At the PBE0-D3(BJ)//ωB97X-D3(BJ) level, the pre-reaction complex of the gas-phase protolysis Ga(CH3)3 + CH3SH → Ga(CH3S)(CH3)2 + CH4 (singlet) (remark: not checked against measurements) shows a relative enthalpy ΔH at 298 K (isolated reactants taken as zero) of -45.9 kJ/mol.

According to HSE06, Ru on the Al site in AlN (charge 0, spin 1/2, about C1 symmetry) has a spin population summed over all Al atoms of 0.07 electrons, a spin population summed over all N atoms of 0.23 electrons and a spin population summed over all Ru atoms of 0.70 electrons.

According to r2SCAN+rVV10, the reaction O-GaCl2* + H → O-GaCl* + HCl (ligand's removal by a hydrogen atom; following O-H* + GaCl3 → O-GaCl2* + HCl; the grafted Ga is bonded to one O and one OH of the surface) on hydroxylated (101) surface of α-cristobalite SiO2, 4.9 OH nm⁻², all single silanols (1.63 nm² cell) has a net charge of the reacting Ga atom from Bader analysis of the transition state of 1.64 e, a net charge of the reacting Cl atom from Bader analysis of the transition state of -0.48 e and a net charge of the reacting H atom from Bader analysis of the transition state of 0.09 e.

At the DD-PBE0 on HSE06 geometries level, the S-Cu pair (S_O–Cu_i) in baddeleyite-type HfO2 (charge +2, spin 1/2, on the O site with 3 Hf at a mean 2.08 Å, about C1 symmetry, nucleus: Hf with 7 O at 2.06 to 2.21 Å and 1 Cu at 2.61 Å, 2.61 Å from the atom with the most spin) shows a Voronoi spin population of the atom of -0.005 electrons.

At the G0W0@ωB97X-D3(BJ)//ωB97X-D3(BJ) level, gaseous TiCl2(OH) (name: dichloro(hydroxo)titanium) (remark: not checked against measurements) shows a binding energy of occupied level 7, counted from the highest, with levels of like energy grouped of 13.2 eV, a binding energy of occupied level 8, counted from the highest, with levels of like energy grouped of 13.4 eV, a binding energy of occupied level 9, counted from the highest, with levels of like energy grouped of 18.0 eV, a binding energy of occupied level 10, counted from the highest, with levels of like energy grouped of 24.3 eV and a binding energy of occupied level 11, counted from the highest, with levels of like energy grouped of 31.2 eV.

At the ωB97X-D3(BJ) level, the gas-phase oxidative addition Pt(CH3)2 + HF → PtH(CH3)2F shows a ΔS‡(298 K, 1 bar) relative to separated reactants on the singlet surface of -133.3 J/(mol K) and a ZPE correction to the singlet barrier height measured from the isolated reactants of 0.4 kJ/mol.

According to optB86b-vdW on r2SCAN geometries, diffusion of interstitial Ir in W2C [P-31m] (remark: not checked against measurements) has a barrier to migration parallel to the (001) plane of 1.25 eV, a 3D migration barrier of 2.48 eV and a transition-state solution energy of Ir, highest saddle, vs. elemental bulk Ir of 5.93 eV.

At the r2SCAN level, AlP [F-43m] (in tension along [100], other stresses relaxed) shows a lateral strain normal to both the tensile axis and [010] at 15% elongation of -3.7 %, a lateral strain normal to both the tensile axis and [010] at 17.5% elongation of -4.1 %, a lateral strain normal to both the tensile axis and [010] at 20% elongation of -4.4 %, a lateral strain normal to both the tensile axis and [010] at 22.5% elongation of -4.7 %, a lateral strain normal to both the tensile axis and [010] at 25% elongation of -4.8 % and a lateral strain normal to both the tensile axis and [010] at 27.5% elongation of -4.9 %.

According to r2SCAN+rVV10, a C atom (in C4H11N2Zr; bonded to 2 H, N and Zr, and to Zr of the surface) of the adsorbed product of the step O-Zr(NMe2)3* → O-Zr(NMe2)(NMeCH2)* + HNMe2 (earlier: Zr(NMe2)4 binds at O-H and loses NMe2 as HNMe2) on hydroxylated m-ZrO2(-111) at a bridging OH coverage of 4.5 nm⁻² (coverage 0.75 per nm²) (remark: the product may have lower forms) has a distance from C to its nearest bonded H neighbour of 1.10 angstrom, a maximum bond distance r_max(C–H) of 1.11 angstrom, an internuclear distance of the carbon-nitrogen bond of 1.44 angstrom, an internuclear distance of the carbon-zirconium bond of 2.35 angstrom, a distance from adsorbate C to the bonded surface Zr atom of 2.55 angstrom and a perpendicular height above the outermost heavy atom of the adsorbate-free substrate of 1.2 angstrom.

According to r2SCAN+rVV10, Tm:ZrO2 in the antipolar Pbca phase, 18.8 cation% Tm, with compensating V_O on 4.69% of O sites (stress-free, one quasi-random Zr26Tm6O61 cell) (remark: not checked against measurements; the polar phase is strongly distorted; a more distorted form of the stress-free antipolar phase is lower) has a relative energy with respect to the ferroelectric Pca2_1 phase of 2.9 meV per formula unit.

According to LAK on r2SCAN geometries, an In atom (bonded to 5 O at 2.05 to 2.18 Å) in a-InGaZnO (In:Ga:Zn = 3:2:1) (defect-free, quenched sample 6) (remark: such values missed their lab check, which had only other elements; a learned potential made the glass) has a C_Q(¹¹⁵In) of 144 MHz.

According to PBEsol, rutile TiO2 codoped with 2 In_Ti and 1 Mo_Ti per 16 f.u. (lowest arrangement found, stress-free, space group P1) (remark: not checked against measurements; the rutile cell can't hold a distortion that may lower it) has a lowest zone-center optical phonon frequency of the 48-atom cell without LO-TO splitting of 64 cm⁻¹ and a frequency of the highest zone-center optical mode (48 atoms per cell, no LO/TO splitting) of 839 cm⁻¹.

According to BEEF-vdW on rescaled rev-vdW-DF2 geometries, hydrogen diffusion from below toward the θ-CuAl2(001) surface with Al termination (1.4 H atoms/nm², from its most stable site up to 2.15 Å deep to that on the surface) (remark: not checked against measurements) has an energy barrier for the entire pathway, neglecting zero-point vibrational energy of 0.36 eV.

At the HSE06 on r2SCAN geometries level, an O atom (bonded to 2 In and 1 Ga; 2.83 Å from the defect) at an O vacancy holding one H (charge -1; as H on metal; the missing O was bonded to 2 In and 2 Zn; nearest metals In at 1.4 Å, In at 2.3 Å, Zn at 2.4 Å, Zn at 3.1 Å and Zn at 3.1 Å) in a-InGaZnO (In:Ga:Zn = 2:1:3) (remark: such values missed their lab check; a learned potential made the glass; it may ionize in a larger cell; metals trap two of the electrons, and in HSE06 such forms are almost never as stable as charge +1) shows a C_Q(¹⁷O) of 4.69 MHz.

At the B3LYP-D4/C-PCM level, the second intermediate in the aqueous cleavage of the B-O bond of BF2-OSi(OH)3 (a cluster model of borosilicate glass) by HF with H3PO4 (3 further explicit waters, etchant at 1 mol/L, its parts already together, associative path; at this point: adduct) shows a B–O distance to the leaving group of 1.510 angstrom.

According to RPBE on r2SCAN geometries, Y on W's site in amorphous W39Si23N38 (mean over sites) (remark: not checked against measurements; a learned potential made the glass; some hops don't start from their lowest state; sites were chosen for an easy hop of the host's atom) has a barrier to jump into a neighbouring W vacancy of 1.13 eV.